{"compound": "VW2N3", "space_group": "P-62c", "method": "PBEsol", "bulk modulus [GPa]": 395}
{"compound": "palladium silicide", "space_group": "I4/mmm", "method": "PET-OMAD-S (machine-learned potential)", "bulk modulus [GPa]": 174}
{"compound": "TaNb2Ti2Mo", "space_group": "Cmmm", "method": "PBEsol", "bulk modulus [GPa]": 169}
{"compound": "TiVMo2N2", "space_group": "Imm2", "method": "PET-OMAD-S (machine-learned potential)", "bulk modulus [GPa]": 237}
{"compound": "ScInN2", "space_group": "Pmmn", "method": "PBEsol", "bulk modulus [GPa]": 194}
{"compound": "Ca2Li2HfSe5", "space_group": "C2/m", "method": "MACE-MPA-0+D3(BJ) (machine-learned potential)", "bulk modulus [GPa]": 49}
{"compound": "PtAg2Cu3", "space_group": "P2/m", "method": "EAM (force field)", "bulk modulus [GPa]": 120}
{"compound": "ordered Nb0.5Ta1.5Si", "space_group": "Fmm2", "method": "PET-OMat-S (machine-learned potential)", "bulk modulus [GPa]": 211}
{"compound": "ordered Hf2.5Ti0.5Sn", "space_group": "I4/mmm", "method": "PBEsol", "bulk modulus [GPa]": 119}
{"compound": "YScAg2S4", "space_group": "Cmm2", "method": "PBEsol", "bulk modulus [GPa]": 75}
{"compound": "Rb2KNbO4", "space_group": "I-42m", "method": "SevenNet-l3i5+D3(BJ) (machine-learned potential)", "bulk modulus [GPa]": 35}
{"compound": "Ca6SeSTe4", "space_group": "C2/m", "method": "PBEsol", "bulk modulus [GPa]": 45}